- Ca3CdCl8 (R-3m): r2SCAN+rVV10 shifted to the HSE06 gap RI (long-wavelength limit) 1.71, high-frequency dielectric constant 2.94, RI at 589 nm 1.74, long-wavelength birefringence 0.040, double refraction for 589 nm light 0.042, Abbe number V_d 43
- ZnInON (Pmc21): r2SCAN shifted to the HSE06 gap RI (long-wavelength limit) 2.43, high-frequency dielectric constant 5.93, RI at 589 nm 2.40, long-wavelength birefringence 0.021, double refraction for 589 nm light 0.259, E_onset (direct absorption, α = 1/μm) 1.14 eV